formula, symmetry, case, theory, remark, result
"Ru(0001), with a full layer of H in fcc hollows versus amorphous HfO2 with 6.7 OH per nm²", -, "initial uptake of MoO2Cl2 with no inhibitor, precursor at 10 Pa", transition-state theory on rev-vdW-DF2//r2SCAN+rVV10 (no better than guessing on published processes), "this method missed its lab check on sticking probabilities; first steps on ideal surfaces, not a film's selectivity; one patch of a glass that a learned potential made; the limits are for a further step that takes 1 s or no time; this approach missed its lab check on selectivity; uptake on H-covered Ru may be too low", lower limit of log10 of the uptake rate on H-covered Ru over that on HfO2 (250 °C) -17.0; lower limit of log10 of the uptake rate on H-covered Ru over that on HfO2 (400 °C) -17.0; lower limit of log10 of the uptake rate on H-covered Ru over that on HfO2 (550 °C) -16.6; upper limit of log10 of the uptake rate on H-covered Ru over that on HfO2 (250 °C) -11.3; upper limit of log10 of the uptake rate on H-covered Ru over that on HfO2 (400 °C) -9.6; upper limit of log10 of the uptake rate on H-covered Ru over that on HfO2 (550 °C) -8.2
gas-phase dissociative ionization e⁻ + AcOEt → CH3CH2OCO + CH3⁺ + 2 e⁻, -, parent molecule: ethyl acetate, CCSD(T)//ωB97X-D3(BJ), -, thermochemical threshold at 0 K 13.79 eV
molybdenum, Im-3m, "unsupported 1.1-nm-thick nanosheet with (100) faces, made, 7 atomic layers, with 10.1 F atoms/nm² adsorbed in an ordered layer on the top face, 300 K, current along [011]", RPBE on rescaled r2SCAN geometries, not checked against measurements, G_ball/W (ΔE_F = -0.2 eV) 11.9 G₀/nm; G_ball/W (ΔE_F = -0.1 eV) 11.5 G₀/nm; G_ball/W (ΔE_F = +0.1 eV) 12.1 G₀/nm; G_ball/W (ΔE_F = +0.2 eV) 12.4 G₀/nm
HfO2 on InGa3Zn2O8 (both amorphous), -, "O vacancy with added N (charge -1; 6.2 Å into the amorphous InGa3Zn2O8 from the interface; nearest its centre are N at 0.0 Å, Ga at 1.9 Å and Ga at 1.9 Å) in a stack", PBEsol on HSE06 geometries, atoms' shifts narrowly missed their lab check; one small model of the interface; includes a wider rearrangement of the stack, initial-state O 1s BE shift due to the defect for the atom with the highest of 5 distinct values 3.2 Å from its center 0.08 eV; defect-induced initial-state O 1s binding-energy shift for one atom 3.3 Å from the defect center (lower-valued of 2 site types at that distance) -0.33 eV; initial-state O 1s BE shift due to the defect for the atom with the higher of 2 distinct values 3.3 Å from its center -0.16 eV; defect-induced initial-state ΔE_B(Zn 2p) for one atom at a distance of 3.3 Å from the defect center -0.20 eV
"Si(100)-2×1:H, with a single H on every dimer atom", -, "reaction Si-H* + GeH4 → Si-GeH3* + H2, 1.18 nm² cell, gas at 10 Pa", transition-state theory on ωB97M-V//r2SCAN+rVV10, r2SCAN+rVV10 missed its lab check on sticking probabilities; a lower path may exist; with estimated vibrations, "log10 k_fwd (k_fwd in s⁻¹, adsorbed reactant) at 250 °C -14.0"
reaction [Zr(OH)4(H2O)2] + NH2OH ⇌ [Zr(NH2O)(OH)3(H2O)2] + H2O in aqueous solution, -, "ligand, in any protonation state: hydroxylamine", PBE0-D3(BJ)/SMD//B3LYP-D4 with 12 explicit outer waters, "not checked against measurements, and ωB97M-V/SMD's mean absolute error on binding constants is 1.8 log units", log10(K_eq) at T = 25 °C 3.9
amorphous InGaZnO4 of low density (5.53 g/cm³), -, "O vacancy holding two H (charge +1; as two H on metals; the missing O was bonded to 2 In, 1 Ga and 1 Zn; nearest metals Ga at 1.7 Å, Zn at 2.0 Å, In at 2.6 Å, In at 2.9 Å and Ga at 3.1 Å)", LAK on r2SCAN geometries, not checked against measurements; a learned potential made the glass; the structure isn't a minimum in HSE06; this form is never the stable one in HSE06, "RMS field spread σ_B of the whole In, Ga and H EPR hyperfine pattern about its center of gravity 18.3 mT; root-mean-square width of the entire electron spin resonance spectrum arising from indium, gallium and hydrogen hyperfine interactions (neglecting the nucleus that broadens it most) 8.5 mT; participation ratio (PR) of the spin density as a fraction of a roughly 170-atom cell 0.021"
Sc2Al, P6_3/mmc, -, r2SCAN+rVV10//rev-vdW-DF2, only collinear orders in a small cell were searched, total magnetic moment per formula unit 0.79 Bohr magnetons; largest atomic magnetic moment 0.43 Bohr magnetons
Pca21-phase HfO2 doped with 6.25% Al and 3.12% Ce (cation-site basis) and containing 1.56% compensating O vacancies (O-site basis), -, "stress-free, one quasi-random Hf29Al2CeO63 cell, uniform polarization reversal with oxygen crossing the cation planes, through Pbcm", HSE06 on r2SCAN+rVV10 geometries, not checked against measurements; includes an atom's hop to another site, ferroelectric switching energy barrier 193.6 meV per formula unit
ferroelectric orthorhombic hafnium(IV) oxide, -, "lutetium atom occupying a hafnium lattice site (Lu(Hf)), net spin 2 μB at charge +1 and 1 μB at charge 0", DFT-r2SCAN, the same atoms are lower as another defect; one charge would lose its carrier to a band; such energies were too low in their lab check, "vertical optical emission energy, conduction band to defect, charge +1 before capture 4.36 eV; vertical excitation energy from the VBM to the defect level, initial charge state +1 0.58 eV"
anatase TiO2, I41/amd, "Mg on Ti's site next to N on O's site, in its lowest form at each charge", DFT-HSE06, the pair may not be bound; the supercell may bias an open shell's anisotropy; not checked against measurements, "ε(0/-3) − E_VBM at ΔV/V = -1.5% (hydrostatic) 2.424 eV; thermodynamic transition level ε(0/-3) relative to the valence band maximum under -2% biaxial strain in the (001) plane 2.560 eV; Fermi level above E_V at which the stable charge state changes between 0 and -3, for the lowest-energy defect orientation at -1% strain under uniaxial stress along [100] 2.492 eV"
bare TiN(100) slab, -, "reaction RuO4 → RuO3* + O* at a full inhibitor layer of thiophene (bound by thiophene → C4H3S* + ½ H2; 3.9 per nm²), less one molecule per cell,, 1.78 nm² cell, gas at 10 Pa", transition-state theory on r2SCAN+rVV10, not checked against measurements; an unconfirmed saddle; other bonds change too; with estimated vibrations, log10 of the rate constant of the reverse reaction in s⁻¹ at 250 °C 6.0